Simulation summary

r²SCAN+rVV10 gives melt-quenched amorphous 50.6SiO2–20.5Al2O3–28.9MgO (mol%) (remark: a learned potential made the glass) a density of 2.75 g/cm³.

r²SCAN+rVV10 gives melt-quenched amorphous 34.2Al2O3–65.8SrO (mol%) (remark: a learned potential made the glass) a density of 3.770 g/cm³, a Young's modulus of 79.271 GPa, a mean coordination of the cations of 5.216, a mean bond length of 2.263 Å and a formation energy of -3.232 eV/atom.

r²SCAN+rVV10 predicts that melt-quenched amorphous 59.6SiO2–34CaO–6.4Y2O3 (mol%) (remark: a learned potential made the glass) has an electronic dielectric constant of 2.73 and a static dielectric constant of 9.86.

r²SCAN+rVV10 gives melt-quenched amorphous Al0.58Si0.42O1.286N0.282 (remark: a learned potential made the glass; this method failed its lab check; its conductivities tend to be low) a Allen-Feldman thermal conductivity (600 K) of 1.41 W/(m K).

r²SCAN+rVV10 predicts that amorphous In12Ge11Te77 (remark: a learned potential made the glass) has a harmonic heat capacity (100 K) of 0.172 J/(g K), a harmonic heat capacity (150 K) of 0.190 J/(g K), a harmonic heat capacity (200 K) of 0.197 J/(g K), a harmonic heat capacity (250 K) of 0.201 J/(g K), a harmonic heat capacity (300 K) of 0.203 J/(g K) and a harmonic heat capacity (400 K) of 0.205 J/(g K).

r2SCAN meta-GGA predicts that melt-quenched amorphous 52HfO2–48SiO2 (mol%) (remark: a learned potential made the glass) has a static dielectric constant of 9.255.

r²SCAN+rVV10 predicts that melt-quenched amorphous Al0.68Mg0.32O1.025N0.21 (remark: a learned potential made the glass) has a density of 2.970 g/cm³, a Young's modulus of 145.616 GPa, a mean coordination of the cations of 4.335, a mean bond length of 1.887 Å and a formation energy of -2.785 eV/atom.

r2SCAN meta-GGA predicts that melt-quenched amorphous Ge37Te38Se25 (remark: a learned potential made the glass) has a static dielectric constant of 16.109.